Computed values

compound	symmetry	case	functional	remark	result
H2O2 on unpassivated, bare Ir(111)	-	adsorbed as the whole molecule, 0.98 per square nanometre	r²SCAN+rVV10	at best metastable, as a reacted form is lower in r2SCAN+rVV10	shortest interfacial O-Ir bond, adsorbate O to substrate Ir 2.22 Å; largest change in O-H bond length on adsorption 0.019 Å; largest change in O–O bond distance upon adsorption 0.010 Å
HfZrO4 (HZO)	Pc	C_O–F_O, polar orthorhombic phase, Hf and Zr in alternate (001) planes, charge +1, on the O site with 2 Zr at 2.04 to 2.16 Å and 1 Hf at 2.13 Å and the O site with 2 Hf at 2.04 to 2.13 Å and 1 Zr at 2.17 Å, atom: C with 1 O at 1.60 Å, 2 Zr at 2.15 to 2.17 Å and 2 Hf at 2.28 to 2.77 Å, part of the defect	HSE06 ΔSCF on r²SCAN geometries	such values missed their lab check	C 1s core-level shift with respect to C_O in the -2 charge state 2.82 eV
*SiCl2OCH3 → *CH3O + *SiCl2 on the Si-terminated (10-12) facet of TaSi2	-	-	optB88-vdW//rev-vdW-DF2	the same calculation in rev-vdW-DF2 missed its lab check	ETS − EIS, with the adsorbed reactant as initial state 0.40 eV
amorphous multicomponent oxide with In, Ga and Zn cations in a mole ratio of 1:2:1	-	Ga atom (bonded to 4 O at 1.83 to 1.89 Å) (the higher in coupling of 2 such), melt-quench model no. 2, without defects	DFT-r2SCAN	such values missed their lab check; a learned potential made the glass	⁷¹Ga quadrupolar coupling constant C_Q 19.2 MHz; quadrupole asymmetry parameter η 0.71
HfF4(100)	-	reaction Hf* + 4 F* + Al(CH3)3(g) → Hf vacancy + HfF3(CH3)(g) + AlF(CH3)2(g) at a top Hf atom (originally bonded to 6 F), 1.52 nm² cell	rev-vdW-DF2//r²SCAN+rVV10	r2SCAN+rVV10 missed its lab check on which materials etch	overall reaction energy per atom removed 2.79 eV
isolated Ni atom on defective free-standing ML 1H-WSe2 (one V_Se, upper Se sublayer)	-	-	rev-vdW-DF2 on r²SCAN+rVV10 geometries	not checked against measurements; the path crosses beside the opening	Ea for penetration of the sheet from above, from the landing site 2.94 eV; out-of-plane diffusion barrier across the sheet from the bottom side, from the landing site 1.19 eV
bare (001) surface of C54-TiSi2	-	surface Si atom (bonded to 2 Si and 4 Ti, and to Si of the adsorbate; 0.1 Å below the adsorbate-free surface's top heavy atom; one of 2 alike) beside intact adsorbed SiH2Cl2, adsorbed at an areal density of 0.64/nm²	r²SCAN+rVV10	the thin slab distorts; the surface is metastable, as it has a lower form; at best metastable, as a reacted form is lower	d_min(Si–Si) 2.45 Å; longest Si–Si bond length 2.61 Å; minimum Si–Ti bond length 2.56 Å; max. Si-Ti bond distance 2.79 Å; surface–adsorbate Si–Si bond distance 2.58 Å
TiRuP	P-62m	r2SCAN structure	r²SCAN + spin-orbit coupling + Boltzmann transport with a constant relaxation time	the same calculation in r2SCAN missed its lab check on Hall coefficients for a constant mean free path; a component's sign depends on the scattering that is assumed; so anisotropic that a polycrystal's value can lie far from the mean	normal Hall coefficient at 295 K (low field along a, negative for n-type conduction) -1.13 ×10⁻¹⁰ m³/C; ordinary Hall resistivity per unit field ρH/B at 295 K for weak B along c (negative for electron-like conduction) 13.8 ×10⁻¹⁰ m³/C; ordinary RH at 295 K (low-field limit, directional average, negative if electron-like) 3.85 ×10⁻¹⁰ m³/C
the gas-phase dissociative ionization e⁻ + Fe(C4H6)(CO) → Fe(CO)⁺ + 1,3-C4H6 + 2 e⁻	-	ligand: butadiene	PBE0-D3(BJ)//ωB97X-D3(BJ)	not checked against measurements	thermodynamic threshold (T = 0 K) 8.98 eV
monoclinic zirconium dioxide	-	point defect Co_Zr, N↑ − N↓ equivalent to 4 μB at q = +1 and 5 μB at q = 0	DFT-HSE06	the same atoms are lower as another defect; the spin is unsure	configuration-coordinate difference ΔQ between the q = +1 and q = 0 equilibrium geometries 2.07 amu^½ Å; largest shift in atomic position between the relaxed +1 and 0 charge states 0.20 Å
β-Si3N4(0001) with 6.0 OH/nm² and 6.0 NH/nm²	-	(cyclopentadienyl)tris(dimethylamido)hafnium adsorbed, 1.50 nm² supercell	r²SCAN+rVV10	the slab has a lower form	Δμz of the cell on adsorption, with z along the outward normal and positive meaning positive end outward 0.25 e Å; ΔE_ZPE of adsorption 0.04 eV; harmonic entropy change of adsorption, ΔS_ads(250 °C, 1 bar) -213 J/(mol K)
Sc-doped polar orthorhombic ZrO2 (Pca2₁) with Sc on 6.25% of cation sites and charge-compensating vacancies on 1.56% of O sites	-	unstressed, one Zr30Sc2O63 SQS, uniform polarization inversion, polar → tetragonal → reversed polar	DFT-r2SCAN	not checked against measurements	polarization reversal barrier 30.2 meV per formula unit; energy difference between the reversed and initial states at fixed dopant positions 4.5 meV per formula unit; half of the polarisation reversal 2P_s along the c-axis 47.8 μC cm⁻²